Task: estimate the PET-OMAD-S (machine-learned potential) result for α-germanium monotelluride (uniaxial [11-20] strain of +1%).
Answer: E_strained − E_unstrained 0.486 meV/atom and uniaxial stress (tension positive) 0.572 GPa

Q: What does r2SCAN give for monoclinic BaHBrCl (Pm) (biaxially strained by -1% in the (001) plane)?
A: The low-frequency dielectric constant is 8.0.